* transition state for conversion of HfI4 and CH3SH into Hf(CH3S)I3 and HI by homogeneous vapor-phase protonolysis, along the singlet reaction coordinate: ωB97X-D3(BJ) forming H–I bond length 1.67 Å, Mayer bond order between the bond-forming H and I atoms 0.79
* gas-phase dissociation BCl2(dmp) → BCl(dmp) + Cl, dmp: 3-dimethylaminopropyl: CCSD(T)//ωB97X-D3(BJ) (remark: not checked against measurements) dissociation energy at 0 K 5.07 eV
* amorphous indium gallium oxide with an atomic In:Ga ratio of 1:5, Ga atom (bonded to 5 O; to 4 O without the defect; 3.50 Å from the defect) at interstitial H (charge -1; as H on metal; nearest metals Ga at 1.5 Å, In at 2.2 Å, Ga at 2.7 Å, Ga at 3.1 Å and Ga at 3.2 Å): LAK on r2SCAN geometries (remark: such values missed their lab check; a learned potential made the glass; usually not the lowest form at this charge) ⁷¹Ga quadrupole coupling constant (C_Q) 18.2 MHz
* MoOCl adsorbed on Si-terminated Mo3Si(110) precovered with 8.9 O per nm², A = 1.35 nm²: RPBE//rev-vdW-DF2 (remark: the same calculation in rev-vdW-DF2 missed its lab check on clean surfaces; the surface itself rearranges; the layer rearranges into a higher form than its reference, and a lower one may exist; the layer has a lower arrangement that the search missed) binding energy to the surface (negative if bound) -3.61 eV, shift in adsorption energy vs. the clean surface (positive if weaker) 0.33 eV
* [Sn(NH3)(H2O)4]²⁺ in aqueous solution, roughly square pyramidal, singlet: ωB97M-V/SMD//B3LYP-D4 with no outer waters IAO net charge q(Sn) 1.20 e, intrinsic atomic orbital charge on the ammonia ligand 0.28 e, average H2O ligand charge (IAO) 0.13 e, maximum hydrogen IAO charge 0.435 e
* cubic calcium difluoride, complex formed by substitutional sodium on the calcium site and substitutional sodium on the calcium site (NaCa–NaCa), lowest-energy configuration for each charge state: hybrid DFT (HSE06) (remark: the spin is unsure; the supercell may bias an open shell's anisotropy; not checked against measurements) E_f(strained) − E_f(unstrained) for q = +1 at EF = E_VBM, hydrostatic ΔV/V0 = -1.5% 60 meV, E_f(strained) − E_f(unstrained) for q = +1 at EF = E_VBM, hydrostatic ΔV/V0 = +1.5% -72 meV, formation energy relative to the unstrained crystal at -2% biaxial strain in the (001) plane, most stable orientation, defect charge +1, Fermi energy at the valence band edge -5 meV, formation energy relative to the unstrained crystal at +2% biaxial strain in the (001) plane, most stable orientation, defect charge +1, Fermi energy at the valence band edge -300 meV, E_form(ε = -1%) − E_form(ε = 0), uniaxial σ ∥ [110], q = +1, EF = EV, lowest-energy orientation -1 meV, E_form(ε = +1%) − E_form(ε = 0), uniaxial σ ∥ [110], q = +1, EF = EV, lowest-energy orientation -48 meV
* an α-In2Se3-type monolayer of Ga2Se2Te (Se-Ga-Se-Ga-Te from the bottom), the polar form is the one with its fourfold metal below, uniform polarization reversal at fixed lattice: DFT (LDA) (remark: not checked against measurements; rough, as the gap is nearly or fully closed; the gap closes away from the polar form, so it's sensitive to the k-mesh) switching barrier, polar → reversed form 94.65 meV per 5-atom cell, energy barrier for back-switching from the reversed polarization 64.54 meV per 5-atom cell
* N grain-boundary diffusion in the (11-24)[1-100] symmetric tilt GB of HCP Ru: RPBE (remark: the same calculation in r2SCAN missed its lab check) ΔE for moving the solute from its most stable bulk Ru site to the segregation site (negative = downhill) -1.66 eV